Simulation summary

ZrIrCoAl (F-43m) ((001) biaxial strain, ε = -1.2%) was studied in MACE-MPA-0 (machine-learned potential) (remark: without LO-TO splitting), where its ω$_{max}$(Γ) equals 292 1/cm.
Ti$_3$Te (Pm-3n) was studied in DFT (PBEsol), where its near-Fermi-level density of states (DOS, window half-width ≈ 0.2 eV) equals 1.483 states/eV per atom, its shear modulus (VRH average) equals 25.50 GPa, its modulus of elasticity (Hill average) equals 71.78 GPa, its elastic constant C$_{11}$ equals 214.1 GPa, its elastic constant C$_{12}$ equals 86.59 GPa and its elastic constant C$_{44}$ equals 12.29 GPa.